First-principles data

crystal  space group  system  theory  result
Fe3Sn  P63/mmc  (0001) surface, 8.5 Å film  r²SCAN  density of states within about 0.2 eV of the Fermi level 0.807 states/eV per atom; spin polarisation near the Fermi level -58.48 %; largest spin moment on one atom 2.812 μB
orthorhombic Ca2PtZn intermetallic  Amm2, no. 38  -  PBE  volume 24.9 Å³/atom